Calculated properties

Ni/Si-terminated NiSi(111) with adsorbed SiH₃CH₃ / optB88-vdW//rev-vdW-DF2 (remark: the same calculation in rev-vdW-DF2 missed its lab check) / adsorption energy, with more negative values meaning stronger binding -0.42 eV / formation energy referenced to gas-phase CH₄, SiH₄ and H₂ -0.17 eV
free-standing 2H-MoTe₂ monolayer containing Ti_Mo beside V_Te / hybrid DFT (HSE06) (remark: may be a broken-symmetry spin state; such sites, shapes and spins missed their lab check) / net spin magnetic moment (q = 0) 2 μB
Al(CH3)2Cp adsorbed on Al-terminated γ-TiAl(110) / detailed balance with unit sticking on optB88-vdW//rev-vdW-DF2 (remark: the same calculation in rev-vdW-DF2 missed its lab check on binding energies; some starts fell apart, so it may be short-lived) / log10(k_des/s⁻¹) at 200 °C 8.0 / log10(k_des/s⁻¹) at 300 °C 9.9 / log10(k_des/s⁻¹) at 400 °C 11.2
H segregated to the Σ3 (112)[11̄0] coherent twin STGB in body-centred cubic Mo, interstitial dopant, areal concentration 8.22×10¹⁸ m⁻² / DFT (r2SCAN) / shortest hydrogen-molybdenum distance 1.97 Å / Bader partial charge on the H solute -0.49 e / additional expansion perpendicular to the boundary plane vs. the clean boundary 0.12 Å
amorphous In-Ga-O with In:Ga = 3:1, In atom (bonded to 6 O; 2.59 Å from the defect) at interstitial H (charge -1; as a hydroxyl; nearest metals In at 2.6 Å, Ga at 2.6 Å, In at 2.8 Å, In at 2.8 Å and In at 3.1 Å) / DFT (r2SCAN) (remark: such values missed their lab check, which had only other elements; a learned potential made the glass; it may ionize in a larger cell; metals trap two of the electrons, and in HSE06 such forms are almost never as stable as charge +1; includes a lasting rearrangement of the glass) / ¹¹⁵In NQCC (C_Q) -215 MHz / EFG asymmetry parameter η 0.32
amorphous In-Ga-Zn oxide (In:Ga:Zn = 1:2:1), O atom (bonded to 2 Ga and 1 Zn; 2.59 Å from the defect) at an O vacancy (charge +2; the missing O was bonded to 2 Ga and 1 Zn; nearest metals Zn at 2.1 Å, Ga at 2.7 Å, Ga at 2.9 Å, Ga at 3.3 Å and Ga at 3.3 Å) / DFT (r2SCAN) (remark: such values missed their lab check; a learned potential made the glass; includes a lasting rearrangement of the glass) / nuclear quadrupole coupling constant C_Q of ¹⁷O 4.67 MHz / EFG asymmetry parameter η 0.45
fluorinated wurtzite ZnO(10-10), with 11.9 F per nm², reaction Zn(PEt3)* + 2 F* → Zn vacancy + ZnF2(PEt3)(g) at a top Zn atom (originally bonded to 4 F and 1 O), 1.34 nm² cell / r2SCAN+rVV10 (remark: not checked against measurements; a state may be metastable; the surface is metastable, as it has a lower form) / energy change on desorption of the etch product 3.30 eV
gas-phase dissociative ionization e⁻ + BH2(NMe3) → BH(NMe3) + H⁺ + 2 e⁻ / CCSD(T)//ωB97X-D3(BJ) (remark: not checked against measurements; a ground state's spin is unsure) / 0 K thermochemical threshold energy 17.66 eV
AlH₃F on Rh(111) / rev-vdW-DF2 / d_min(Al–Rh), adsorbate Al to surface Rh 2.45 Å / d_min(H–Rh), adsorbate H to surface Rh 1.61 Å / internal Al-F bond length of the adsorbate 1.66 Å / longest Al-H bond length in the adsorbate 2.01 Å
non-crystalline InGaZnO₄, In atom (bonded to 6 O; 3.84 Å from the defect) at an O vacancy holding one H (charge +1; as H on metal; the missing O was bonded to 1 In and 3 Ga; nearest metals Ga at 2.0 Å, Ga at 2.3 Å, Ga at 2.4 Å, In at 2.5 Å and Ga at 3.7 Å) / LAK on r2SCAN geometries (remark: such values missed their lab check, which had only other elements; a learned potential made the glass) / ¹¹⁵In NQCC (C_Q) -187 MHz
SiH₃OCH(CH₃)₂ adsorbed on C54-TiSi₂(111) with Si termination / rev-vdW-DF2 (remark: this method missed its lab check) / adsorption energy, with more negative values meaning stronger binding -0.71 eV / formation energy relative to CH₄(g), H₂O(g), SiH₄(g) and H₂(g) 0.73 eV
bare Ru(0001), full inhibitor layer of dichlorodimethylsilane (bound by SiMe2Cl2 → SiC2H5Cl2* + ½ H2), 1.57 nm² cell, 2.5 molecules per nm² / r2SCAN+rVV10 (remark: a denser layer of further products may form; a molecule has in effect broken) / largest pinhole diameter after desorption of the least strongly bound molecule 5.7 Å / A_vdW/A_surface, with A_vdW the area covered by the molecules' van der Waals spheres 0.82 / diameter of the largest gap in the layer 1.9 Å / mean height of the topmost atoms of the molecules above the surface 5.2 Å
a-In–Ga–Zn–O with cation ratio In:Ga:Zn = 10:1:1, O atom (bonded to 2 In and 2 Zn at 1.90 to 2.32 Å), melt-quench model no. 1, without defects / r2SCAN with semicore states (remark: such values missed their lab check; a learned potential made the glass) / nuclear quadrupole coupling constant C_Q of ¹⁷O 1.97 MHz
amorphous Ga-Zn-O with Ga:Zn = 1:5, O atom (bonded to 4 Zn at 1.96 to 2.04 Å), melt-quench model no. 1, without defects / HSE06 on r2SCAN geometries (remark: such values missed their lab check; a learned potential made the glass) / nuclear quadrupole coupling constant C_Q of ¹⁷O 2.19 MHz
2-butyne adsorbed on hydroxylated α-Al2O3(0001), with 15.3 bridging OH per nm², molecular adsorption, coverage 0.73 nm⁻² / r2SCAN+rVV10 / closest-contact distance between adsorbate C and surface H atoms not bonded to each other 2.35 Å
clean (1̄11) face of HfO₂ in the monoclinic phase, surface Hf atom (bonded to 6 O, and to N of the adsorbate; 0.9 Å below the adsorbate-free surface's top heavy atom; one of 3 alike) beside the adsorbed product of the step Hf(NMe2)4 → Hf(NMe2)3* + NMe2*, adsorbed at an areal density of 0.76/nm² / HSE06 ΔSCF on r2SCAN+rVV10 geometries (remark: its lab check passed, but had no case like this; its calibration, in a metal, may not carry over; the product may have lower forms; less sure for a transition metal in a compound) / Hf 4f7/2 XPS binding energy referred to the vacuum level of the surface before adsorption and calibrated to a single measured peak 21.52 eV
tetragonal (P42/nmc) Hf₀.₅Zr₀.₅O₂ doped with 6.25 at.% Si (cation basis), lattice-matched to the polar phase's (001) plane under -1% biaxial strain, own minimum-energy orientation, cation disorder from a single Hf₁₅Zr₁₅Si₂O₆₄ SQS / DFT (LDA) (remark: the same calculation in r2SCAN+rVV10 missed its lab check; the monoclinic phase is strongly distorted; the tetragonal cell is distorted, and is tetragonal only on average) / total energy minus that of the monoclinic film -7.5 meV per formula unit
substitutional nitrogen impurity (N_O) in an amorphous oxide of In and Zn in the atomic ratio 2:1, O site, originally CN = 3 with r(O–In) = 2.04, 2.05, 2.11 Å / HISS (remark: a learned potential made the glass; not checked against measurements, and a related check on crystals missed; a single hole may be bound too weakly; one site in one model) / E_CBM - E(0/−1) 0.78 eV / E(0/−1) - E_VBM 1.99 eV
Ge + Sn system (two neutral atoms in free space), lowest-energy electronic solution found, vs. two non-interacting atoms / scalar-relativistic PBE0 (remark: not checked against measurements) / interaction energy at a separation of 1.3 Å 43.43 eV / interaction energy at a separation of 1.4 Å 27.69 eV / interaction energy at a separation of 1.5 Å 17.44 eV / interaction energy at a separation of 1.6 Å 10.65 eV / interaction energy at a separation of 1.8 Å 3.137 eV / interaction energy at a separation of 2 Å -0.274 eV
reaction Ni(tmeda)Cl2* → Ni(CH3N(CH3)CH2CHN(CH3)CH3)Cl2* + H* on Ni-terminated δ-Ni2Si(100) (axes b < a < c), tmeda: tetramethylethylenediamine / harmonic transition-state theory on optB88-vdW//rev-vdW-DF2 (remark: the same calculation in rev-vdW-DF2 missed its lab check on barriers) / log10(k_1/s⁻¹), forward step, T = 200 °C 7.2 / log10(k_1/s⁻¹), forward step, T = 300 °C 8.5 / log10(k_1/s⁻¹), forward step, T = 400 °C 9.5 / log₁₀(k_−1/s⁻¹), reverse step, per site with θ = 1 for each reacting adsorbate, T = 300 °C 0.7 / log10 of the reactive uptake coefficient per gas-surface collision at T = 300 °C 0.0
methylated a-SiO₂ (SiOCH model) with 2.8 Si-CH₃ and 1.4 OH per nm², reaction O-H* + HfCpCl3 → O-HfCl3* + CpH (HfCpCl3 = trichloro(cyclopentadienyl)hafnium), 10 Pa gas pressure, 1.45 nm² cell / transition-state theory on r2SCAN+rVV10 (remark: this method missed its lab check on sticking probabilities; one patch of a glass that a learned potential made; the slab may have a lower form; with estimated vibrations) / common logarithm of the net per-site reaction rate in s⁻¹ at 150 °C, competition from other reactions ignored -6.3 / common logarithm of the net per-site reaction rate in s⁻¹ at 250 °C, competition from other reactions ignored -5.5 / common logarithm of the net per-site reaction rate in s⁻¹ at 350 °C, competition from other reactions ignored -4.9 / common logarithm of the net per-site reaction rate in s⁻¹ at 450 °C, competition from other reactions ignored -4.5
Σ59 (553)[1-10] symmetric tilt grain boundary in fluorite CoSi2 / DFT (PBEsol) (remark: not checked against measurements; may include another fault beside the boundary; a lower structure may exist; may depend on the cell's size) / separation work 2.85 J m-2
gaseous AsOCl2, name: dichlorooxoarsenic / ωB97M-V//ωB97X-D3(BJ) / O 2p contribution to the orbital occupied by the extra electron at the optimized anion geometry 47 % / Cl 3p contribution to the orbital occupied by the extra electron at the optimized anion geometry 29 % / As 4s contribution to the orbital occupied by the extra electron at the optimized anion geometry 12 % / As 4p contribution to the orbital occupied by the extra electron at the optimized anion geometry 10 % / r_rms of the extra electron's orbital in the relaxed anion 2.0 Å
the gas-phase dissociation IrH2Cl → IrH2 + Cl / ωB97M-V//ωB97X-D3(BJ) (remark: not checked against measurements) / BDE at 0 K 3.41 eV
CH3 adsorbed on N/Ti-terminated TiN(100) / detailed balance with unit sticking on rev-vdW-DF2 (remark: this method missed its lab check on binding energies) / log10(k_des/s⁻¹) at 200 °C -2.9 / log10(k_des/s⁻¹) at 300 °C 0.2 / log10(k_des/s⁻¹) at 400 °C 2.4
an O vacancy with added F near the interface of amorphous SiO2 on amorphous InGaZnO4, 3.3 Å into the amorphous InGaZnO4 from interface 1 / DFT (r2SCAN) (remark: one site in one model; includes a wider rearrangement of the stack; a lower structure may be missing; not checked against measurements) / binding energy (positive if bound) relative to interstitial F 5.1 Å into the amorphous InGaZnO₄, Fermi level at the VBM of amorphous InGaZnO₄ 0.39 eV / binding energy versus interstitial F 5.1 Å into amorphous InGaZnO₄, positive if bound, E_F at the center of the a-InGaZnO₄ band gap 1.42 eV / fluorine binding energy with respect to interstitial F 5.1 Å into amorphous InGaZnO₄ (positive = bound), Fermi level at the conduction-band minimum of amorphous InGaZnO₄ 1.42 eV
gas-phase reaction PMe2I → PMe2 + I / a collision-limit estimate on ωB97M(2)//PBE0-D3(BJ) (remark: not checked against measurements) / log10 of an upper bound on the high-pressure rate constant in s⁻¹ at 200 °C -8.9 / log10 of an upper bound on the high-pressure rate constant in s⁻¹ at 300 °C -4.5 / log10 of an upper bound on the high-pressure rate constant in s⁻¹ at 400 °C -1.4
Ti(0001) substrate with a pseudomorphic Ru coating / RPBE (remark: the same calculation in r2SCAN+rVV10 missed its lab check on wetting; the slab's magnetism may be an artefact; includes a change of the substrate itself) / ΔE per atom for adding monolayer 1 from unstrained bulk metal (< 0 for wetting) -0.45 eV / energy change per atom on transferring metal from its unstrained bulk to monolayer 2 0.96 eV / change in surface free energy from the first ML at 0 K, with the metal chemical potential set to the bulk metal -0.95 J m-2 / energy released per atom on forming the first monolayer from free gas-phase atoms (positive if exothermic) 6.43 eV / subsurface burial energy of the first monolayer, per atom (negative if burial is favored) -0.09 eV
B at a subsurface interstitial site of Si-terminated TaSi₂(101̄2), B coverage of 1.0 atoms/nm², most favorable site 2.15 to 4.3 Å beneath the surface / BEEF-vdW on rescaled rev-vdW-DF2 geometries (remark: the same calculation in rev-vdW-DF2 missed its lab check on pure metals) / boron absorption energy (gas reference: BH₃ minus 3/2 H₂, negative for exothermic uptake) -0.13 eV / energy referenced to boron adsorbed on the surface 0.69 eV
gas-phase reaction SeBr2 + H2O → SeBr(OH) + HBr / ωB97M(2)//PBE0-D3(BJ) (remark: not checked against measurements; the barrier from the reactants' complex may be much higher) / one-step barrier height in enthalpy at 298 K with respect to the free reactants 96.0 kJ mol⁻¹
slab model of the orthorhombic Pca21 ZrO₂ (011) surface (free-standing, 8 cation layers), polar direction c, 3 O → 2 N exchanges at a density of 1 per 38 Å² on each side / LDA on r2SCAN+rVV10 geometries (remark: not checked against measurements; includes the effect of the field from its faces' net charge; it may have no barrier to the lower form; only metastable) / area-normalized excess energy ΔE/2A (average of both faces, relative to the crystal and free NH₃ and H₂O at 0 K) 3.611 J m-2 / energy above the monoclinic bulk (space group P21/c), with NH₃ and H₂O referenced to the free molecules at 0 K 1105.9 meV per cation
I (Immm), r2SCAN structure, axes a < b < c / r2SCAN + Boltzmann transport with a constant mean free path (remark: this method missed its lab check; without dispersion, so weakly bound layers or chains may lie too far apart; the lattice has imaginary phonons at 295 K in one or more functionals; a component's sign depends on the scattering that is assumed; so anisotropic that a polycrystal's value can lie far from the mean; numerically unsure, as it hardly conducts in one direction) / ordinary Hall coefficient R_0 at 295 K in a weak field parallel to a (negative for electron-like carriers) 12.7 ×10⁻¹⁰ m³/C / low-field Hall coefficient R_0 for H ∥ b at T = 295 K 0.074 ×10⁻¹⁰ m³/C / normal Hall coefficient at 295 K in a weak magnetic field parallel to c (negative for n-type conduction) 2.36 ×10⁻¹⁰ m³/C / orientationally averaged weak-field ordinary Hall coefficient at 295 K 5.06 ×10⁻¹⁰ m³/C